{"compound": "ScF3(100) surface at its five-coordinated site", "system": "reaction Sc(PMe3)2* + 3 F* → Sc vacancy + ScF3(PMe3)2(g) at a top Sc atom (originally bonded to 5 F), 1.62 nm^2 surface supercell", "method": "r2SCAN+rVV10", "remark": "not checked against measurements; a state may be metastable; includes a rearrangement of the surface; the vacancy's form may be peculiar to r2SCAN+rVV10", "etch product desorption energy [eV]": 4.33}
{"compound": "second intermediate in the aqueous cleavage of the Si-Si bond of SiH2-SiH2 in the ring SiH2(SiH2)3 (a cluster model of amorphous silicon) by F⁻", "system": "3 further explicit waters, etchant at 1 mol/L, associative path; at this point: with the bond broken and a new group on the center", "method": "B3LYP-D4/C-PCM", "Si–Si_LG distance (LG: leaving group) [Å]": 4.387, "Si-F bond length (entering group) [Å]": 1.681, "angle subtended at the central atom by the added group and the leaving group [degrees]": 132}
{"compound": "isolated AlN(110) slab of 9 cation planes built from the B1 (Fm-3m) phase", "system": "pristine surface", "method": "r2SCAN+rVV10", "remark": "not checked against measurements", "effective coordination number (ECoN) of cation layer 1, counted from the surface (average of the two surfaces)": 3.9, "effective coordination number (ECoN) of cation layer 2, counted from the surface (average of the two surfaces)": 5.8, "effective coordination number (ECoN) of cation layer 3, counted from the surface (average of the two surfaces)": 6.0, "effective coordination number (ECoN) of cation layer 4, counted from the surface (average of the two surfaces)": 6.0, "effective coordination number (ECoN) of cation layer 5, counted from the surface (average of the two surfaces)": 6.0}
{"compound": "amorphous indium gallium zinc oxide with an atomic ratio of In:Ga:Zn = 2:1:3", "system": "O atom (bonded to 2 In and 2 Zn; 3.05 Å from the defect) at an O vacancy (charge 0; the missing O was bonded to 1 In, 1 Ga and 2 Zn; nearest metals Ga at 1.7 Å, In at 1.9 Å, Zn at 2.0 Å, Zn at 2.6 Å and Ga at 2.8 Å)", "method": "HSE06 on r2SCAN geometries", "remark": "such values missed their lab check; a learned potential made the glass; it may ionize in a larger cell", "electric quadrupole coupling constant C_Q of the O-17 nucleus [MHz]": 3.48}
{"compound": "diamond-cubic Ge", "system": "substitutional O dopant, spin-1/2 defects of charge -1 at 1×10²⁰ cm⁻³, off-site O in a vacancy-interstitial-type geometry, free-carrier scattering omitted", "method": "r2SCAN + T-matrix and Boltzmann transport", "remark": "this method missed its lab check on dopants that give free carriers; leaves out scattering by the defect's spin or reorientation; rough, as an atom is too loosely held to be harmonic", "κL (300 K, defect mass perturbation only) [W/(m K)]": 52.5, "lattice thermal conductivity at 300 K with defect scattering from force-constant changes only [W/(m K)]": 20.9}
{"compound": "single interstitial Ge atom in a-Ta4N5", "system": "largest-void insertion with ionic relaxation, mean of the per-site values", "method": "PBEsol on r2SCAN geometries", "remark": "not checked against measurements; a learned potential made the glass; the glass settled further at some sites", "insertion energy relative to bulk Ge [eV]": 0.77}
{"compound": "gas-phase dissociative electron attachment e⁻ + GaMeF2 → GaF2⁻ + CH3", "method": "CCSD(T)//ωB97X-D3(BJ)", "remark": "not checked against measurements", "0 K thermochemical limit for the reaction [eV]": 0.47}
{"compound": "oxidation reaction between H2SO5(aq) and the silicon-carbon bond of Si(OH)3-CH3 (cluster representation of a low-permittivity organosilicate)", "system": "stepwise oxidation by 1 molar preassociated etchant with 3 added explicit waters", "method": "ωB97M-V/SMD//B3LYP-D4", "remark": "this method missed its lab check; probably too high, as this functional overestimates saddles with a long O-O bond", "Gibbs free energy barrier at 25 °C (largest rise from the reactants or any preceding minimum) [kJ/mol]": 162.0, "per-bond log10 TST rate (rate in s⁻¹) for 1 M preassociated etchant at T = 25 °C": -15.6}